Calculated properties

crystal	symmetry	theory	result
InAsS$_4$	I-4, #82	r²SCAN+rVV10	hole effective mass in the lightest direction 0.91 mₑ; effective hole mass m$_h$* along the direction of largest mass 1.43 mₑ; abs(E$_v$↑ − E$_v$↓) 0.00 eV; splitting between the top two valence bands at the VBM 0.46 eV
Ta$_2$Bi$_4$O$_{11}$	P-1, #2	DFT (r2SCAN)	hole effective mass in the lightest direction 2.45 mₑ; effective hole mass m$_h$* along the direction of largest mass 14.46 mₑ; DOS effective mass m$_d$* for holes 7.85 mₑ; splitting between the top two valence bands at the VBM 0.22 eV; closest approach in energy of the top valence band to the next lower band around the VBM 0.01 eV; abs(E$_v$↑ − E$_v$↓) 0.00 eV
ScBiS$_3$	R3c, #161	r²SCAN+rVV10	hole effective mass in the lightest direction 0.95 mₑ; effective hole mass m$_h$* along the direction of largest mass 1.03 mₑ; abs(E$_v$↑ − E$_v$↓) 0.00 eV; splitting between the top two valence bands at the VBM 0.57 eV
GaBiO$_3$	Pnma, #62	r²SCAN+U+rVV10	hole effective mass in the lightest direction 1.04 mₑ; effective hole mass m$_h$* along the direction of largest mass 3.17 mₑ; abs(E$_v$↑ − E$_v$↓) 0.00 eV; splitting between the top two valence bands at the VBM 0.11 eV
hafnium titanate	P-1, #2	DFT (r2SCAN)	hole effective mass in the lightest direction 1.46 mₑ; effective hole mass m$_h$* along the direction of largest mass 4.06 mₑ; DOS effective mass m$_d$* for holes 3.72 mₑ; splitting between the top two valence bands at the VBM 0.26 eV; closest approach in energy of the top valence band to the next lower band around the VBM 0.02 eV; abs(E$_v$↑ − E$_v$↓) 0.00 eV
Ga$_2$TeS$_5$	P1, #1	r²SCAN+rVV10	hole effective mass in the lightest direction 1.05 mₑ; effective hole mass m$_h$* along the direction of largest mass 10.52 mₑ; abs(E$_v$↑ − E$_v$↓) 0.00 eV; splitting between the top two valence bands at the VBM 0.30 eV
lithium hexafluoroarsenate	R-3, #148	r²SCAN+rVV10	hole effective mass in the lightest direction 22.12 mₑ; effective hole mass m$_h$* along the direction of largest mass 22.6 mₑ; abs(E$_v$↑ − E$_v$↓) 0.00 eV; splitting between the top two valence bands at the VBM 0.18 eV
double perovskite strontium nickel molybdate	I4/m, #87	r²SCAN+U+rVV10	hole effective mass in the lightest direction 1.87 mₑ; abs(E$_v$↑ − E$_v$↓) 0.00 eV; splitting between the top two valence bands at the VBM 0.35 eV
Ta$_3$O$_6$N	Cm, #8	r²SCAN+rVV10	hole effective mass in the lightest direction 10.02 mₑ; splitting between the top two valence bands at the VBM 0.21 eV
CdHgMg$_2$Se$_4$	I-42m, #121	r²SCAN+rVV10	hole effective mass in the lightest direction 0.84 mₑ; effective hole mass m$_h$* along the direction of largest mass 1.13 mₑ; abs(E$_v$↑ − E$_v$↓) 0.00 eV; splitting between the top two valence bands at the VBM 0.00 eV
ZnSiF6	R-3	r²SCAN+rVV10	hole effective mass in the lightest direction 4.16 mₑ; effective hole mass m$_h$* along the direction of largest mass 5.04 mₑ; abs(E$_v$↑ − E$_v$↓) 0.00 eV; splitting between the top two valence bands at the VBM 0.14 eV
hexagonal SrNiO3	P63/mmc	r²SCAN+U+rVV10	hole effective mass in the lightest direction 1.66 mₑ; effective hole mass m$_h$* along the direction of largest mass 2.81 mₑ; abs(E$_v$↑ − E$_v$↓) 0.00 eV; splitting between the top two valence bands at the VBM 0.39 eV
PdCuCsS$_5$	P2$_1$/m, #11	r²SCAN+rVV10	hole effective mass in the lightest direction 0.64 mₑ; effective hole mass m$_h$* along the direction of largest mass 6.58 mₑ; DOS effective mass m$_d$* for holes 2.75 mₑ; splitting between the top two valence bands at the VBM 0.14 eV; closest approach in energy of the top valence band to the next lower band around the VBM 0.00 eV; abs(E$_v$↑ − E$_v$↓) 0.00 eV
ZnMg$_2$S$_3$	Cmc2$_1$, #36	r²SCAN+rVV10	hole effective mass in the lightest direction 0.80 mₑ; effective hole mass m$_h$* along the direction of largest mass 2.37 mₑ; abs(E$_v$↑ − E$_v$↓) 0.00 eV; splitting between the top two valence bands at the VBM 0.04 eV
NiNaIO$_6$	P312, #149	r²SCAN+U+rVV10	hole effective mass in the lightest direction 5.09 mₑ; effective hole mass m$_h$* along the direction of largest mass 6.74 mₑ; abs(E$_v$↑ − E$_v$↓) 0.00 eV; splitting between the top two valence bands at the VBM 0.07 eV